Calculated properties

## cobalt palladium bromide CoPdBr<sub>4</sub>, freestanding sheet, at the lattice parameters of CoNiBr<sub>4</sub>
PBEsol results
E<sub>vac</sub> − E<sub>F</sub>: 5.28 eV

## orthorhombic calcium dibromide
HSE06@PBE results
computed minimum vertical band gap: 5.967 eV

## BST 50/50 (BaSrTi<sub>2</sub>O<sub>6</sub>) (space group R3m, no. 160), -1% isotropic strain within the (0001) plane
rigid-ion Morse (force field) results
remark: doubtful
atomic volume: 12.3 Å^3/atom

## Mo<sub>2</sub>Se<sub>3</sub>Te (space group Imm2, no. 44)
r2SCAN+D3(BJ) results
atomic volume: 21.7 Å^3/atom

## Na6ZnGe2 (space group C2/m)
PET-OMAD-S (machine-learned potential) results
VRH shear modulus G: 8.97 GPa
Hill-averaged Young's modulus: 23.28 GPa
Hill-averaged Poisson ratio: 0.297
longitudinal sound velocity v<sub>l</sub> (polycrystalline): 3.459 km/s
shear sound speed (polycrystalline): 1.859 km/s
Debye temperature from elastic constants: 212.0 K

## Sc<sub>2</sub>LaS<sub>4</sub>Br (space group P4/mmm, no. 123), strained +4.5% in shear between [001] and [100]
r²SCAN results
computed minimum vertical band gap: 0.980 eV

## Co<sub>3</sub>Nb<sub>3</sub>Ge<sub>2</sub>Si (space group P-62m, no. 189), -2% isotropic strain within the (10-10) plane
PBE results
mean density of states in a window of roughly ±0.2 eV centred on E<sub>F</sub>: 0.724 states/eV per atom
spin polarization near the Fermi level: 1.22 %
largest local spin magnetic moment μ<sub>spin</sub>: 0.498 Bohr magnetons

## MoW<sub>2</sub>S<sub>3</sub>Se<sub>3</sub>, freestanding sheet, isotropic in-plane strain of +1%
PBEsol results
remark: doubtful
conduction band minimum below the vacuum level: 3.99 eV